An In atom (bonded to 6 O; 3.26 Å from the defect) at an O vacancy holding two H (charge +2; as one H on metal and a hydroxyl; the missing O was bonded to 2 In and 2 Ga; nearest metals Ga at 2.0 Å, In at 2.2 Å, Ga at 2.2 Å, In at 2.7 Å and Ga at 3.4 Å) in a-In-Ga-O (cation ratio In:Ga = 3:1) was studied in HSE06 on r2SCAN geometries (remark: such values missed their lab check, which had only other elements; a learned potential made the glass; the sign means little, as η is near 1), where its ¹¹⁵In quadrupolar coupling constant C_Q equals -114 MHz.
Within DFT-LDA, (Al, Ta) co-doped monoclinic Hf<sub>0.5</sub>Zr<sub>0.5</sub>O<sub>2</sub> (P21/c) with 12.5% Al and 12.5% Ta on the cation sites (unstressed, disorder represented by a single Hf<sub>12</sub>Zr<sub>12</sub>Al<sub>4</sub>Ta<sub>4</sub>O<sub>64</sub> quasirandom cell) (remark: not checked against measurements) is found to have a mean electronic dielectric constant of 5.11.
The etch reaction ZrF4(s) + HCOOH(g) → ZrF3(HCOO)(g) + HF(g) of crystalline ZrF<sub>4</sub> in C2/c was studied in ωB97M-V//r2SCAN+rVV10 (remark: only r2SCAN+rVV10 has a lab check's verdict), where its energy change of the overall reaction per etched atom equals 2.83 eV.
Within r2SCAN on r2SCAN+rVV10 geometries, 2H-WS<sub>2</sub> (space group P63/mmc) with V replacing 2% of the W atoms (3.7×10²⁰ cm⁻³) (layered bulk, neutral dopants in a periodic supercell, undoped r2SCAN+rVV10 lattice parameters, without SOC) (remark: not checked against measurements) is found to have a root-mean-square matrix element for hole scattering by dopants, multiplied by the cell volume, at wavevector transfer 0.46 Å⁻¹ and 0.34 eV from the band edge of 120 eV Å³.